{"formula": "Nb2TiB4", "sg": "Immm", "xc": "r2SCAN meta-GGA", "energy of formation [eV/atom]": -0.95}
{"formula": "TcKRb2O4", "sg": "I-4", "xc": "HSE06 hybrid DFT", "energy of formation [eV/atom]": -1.59}
{"formula": "SnCd3S4", "sg": "I-42m", "xc": "HSE06 hybrid DFT", "remark": "doubtful: it includes the strain energy of another functional's geometry", "energy of formation [eV/atom]": -0.59}
{"formula": "ordered ZnSe0.4Te0.6", "sg": "R3m", "xc": "MS1", "energy of formation [eV/atom]": -0.51}
{"formula": "In2PtSc3", "sg": "P4/mmm", "xc": "r2SCAN meta-GGA", "energy of formation [eV/atom]": -0.81}
{"formula": "HgK2SiSe4", "sg": "I-42m", "xc": "PET-OMat-S (machine-learned potential)", "energy of formation [eV/atom]": -0.76}
{"formula": "TaTi2Ni6Al3", "sg": "Immm", "xc": "HSE06 hybrid DFT", "energy of formation [eV/atom]": -0.58}
{"formula": "Ge3Pb3C2", "sg": "R3m", "xc": "r2SCAN+SOC", "energy of formation [eV/atom]": 0.56}
{"formula": "OsK2O2BrCl3", "sg": "Fmm2", "xc": "MS0", "energy of formation [eV/atom]": -1.30}
{"formula": "Hf6Mo2WPd3", "sg": "Cmmm", "xc": "r2SCAN meta-GGA", "energy of formation [eV/atom]": -0.42}
{"formula": "NaRbTeBr6", "sg": "P312", "xc": "rSCAN", "remark": "doubtful: it includes the strain energy of another functional's geometry", "energy of formation [eV/atom]": -1.19}
{"formula": "Rb4HClBr2", "sg": "P2/m", "xc": "optB88-vdW", "energy of formation [eV/atom]": -1.77}
{"formula": "ordered Cd0.2Zn0.8S0.8Se0.2", "sg": "Imm2", "xc": "r2SCAN+rVV10", "remark": "doubtful: it includes the strain energy of another functional's geometry", "energy of formation [eV/atom]": -0.94}
{"formula": "Nb2BaO6", "sg": "C2/m", "xc": "r2SCAN+D3(BJ)", "remark": "doubtful: it includes the strain energy of another functional's geometry", "energy of formation [eV/atom]": -3.09}
{"formula": "TiZrHfSeS5", "sg": "Cm", "xc": "r2SCAN+D3(BJ)", "energy of formation [eV/atom]": -1.72}
{"formula": "La2SbSe", "sg": "R-3m", "xc": "HSE06 hybrid DFT", "remark": "doubtful: it includes the strain energy of another functional's geometry", "energy of formation [eV/atom]": -1.87}